Ga<sub>3</sub>Co<sub>2</sub>Ti<sub>3</sub> in P-62m, No. 189, (10-10) surface plane, 22.8 Å slab by vdW-DF3-opt2 (remark: doubtful: it includes the strain energy of another functional's geometry) => γ<sub>surf</sub> 2.48 J/m^2
Mo<sub>3</sub>VNb in Cmcm, No. 63, (110) surface plane, 8.5 Å slab by HSE06 (remark: doubtful: it includes the strain energy of another functional's geometry) => γ<sub>surf</sub> 3.17 J/m^2
Bi<sub>4</sub>Y<sub>5</sub>Se in I4/m, No. 87, (100) surface plane, 19.4 Å slab by r2SCAN => γ<sub>surf</sub> 0.76 J/m^2
La2Rh2Au in P4/mbm, (100) surface, 7.4 Å film by HSE06 (remark: doubtful: it includes the strain energy of another functional's geometry) => γ<sub>surf</sub> 1.11 J/m^2
Ti<sub>2</sub>Si in I4/mcm, No. 140, (100) surface plane, 12.2 Å slab by PET-MAD-S 1.6 (machine-learned potential) => γ<sub>surf</sub> 2.87 J/m^2
InCu<sub>3</sub>Se<sub>4</sub> in I-42m, No. 121, (100) surface plane, 8.4 Å slab by SevenNet-0 (machine-learned potential) => γ<sub>surf</sub> 0.54 J/m^2
CaSc4Ni5 in P4/mmm, (101) surface, 12.4 Å film by r2SCAN => γ<sub>surf</sub> 1.74 J/m^2
Ni<sub>4</sub>PdFe in C2/m, No. 12, (110) surface plane, 6.4 Å slab by EAM (force field) => γ<sub>surf</sub> 1.89 J/m^2
Sn<sub>3</sub>ScMg<sub>2</sub> in Cmmm, No. 65, (100) surface plane, 6.7 Å slab by r²SCAN+D3(BJ)-ATM => γ<sub>surf</sub> 0.81 J/m^2
ZrScS in P4/nmm, No. 129, (100) surface plane, 3.6 Å slab by HSE06 (remark: doubtful: it includes the strain energy of another functional's geometry) => γ<sub>surf</sub> 1.40 J/m^2
AlIn<sub>2</sub>Zr in I4/mmm, No. 139, (100) surface plane, 8.2 Å slab by r2SCAN => γ<sub>surf</sub> 1.40 J/m^2
GaCuPdIr in F-43m, No. 216, (110) surface plane, 8.4 Å slab by BEEF-vdW (remark: doubtful: it includes the strain energy of another functional's geometry) => γ<sub>surf</sub> 1.53 J/m^2